First-principles data

Within r²SCAN, a random alloy of GdTa0.75Nb0.25O4 (C2/c) is found to have a mixing energy of 0.3 meV atom⁻¹, a regular-solution coefficient of the mixing energy of 0.008 eV per shared site, a net spin magnetization of 0.00 μB/atom, a mass per unit volume of 8.32 g/cc and a unit-cell volume increase over the Vegard value of 0.0 %.
Within HSE06, a F substitutional on O (FO) in lanthanum aluminate (Cmcm) (8f site at (0, 0.31, 0.09)) (remark: further charges may be stable) is found to have a transition level ε(+1/−1) measured from the VBM of 5.30 eV and a transition level ε(+1/−1) measured down from the CBM of 0.78 eV.
A Nb substitutional on In (NbIn) in indium arsenide was studied in r2SCAN+rVV10 with HSE06 band edges, where its transition level ε(+2/+1) measured from the VBM equals 0.13 eV, its transition level ε(+2/+1) measured down from the CBM equals 0.29 eV, its transition level ε(+1/0) measured from the VBM equals 0.39 eV and its transition level ε(+1/0) measured down from the CBM equals 0.04 eV.
Within r²SCAN, the (100) surface of Ruddlesden–Popper La4Co3O10 (P21/c) (top layer O, then La) is found to have a magnetization integrated within the sphere around each topmost Co atom of 2.10 μB.
Within r2SCAN+rVV10, the (110) surface of MgHg2CdS4 (I-42m) (top layer Hg2S2, then MgCdS2, from the bulk band edges) is found to have an electron affinity (EA) of 5.33 eV.
A Ca substitutional on Hf (CaHf) in baddeleyite-type hafnium oxide was studied in r²SCAN (remark: the host may rearrange around Ca_Hf(0)), where its transition level ε(0/−2) measured from the VBM equals 0.40 eV.
Within r2SCAN+rVV10, NbV2S6 (C2/m) is found to have a magnetisation μ0M of 0.18 T and a spin polarization at the Fermi level of 60 %.
Within r²SCAN, the (112) surface of scheelite-type lanthanum arsenate (top layer O, then O, O and O) is found to have a theoretical E_gap at the surface of 4.52 eV.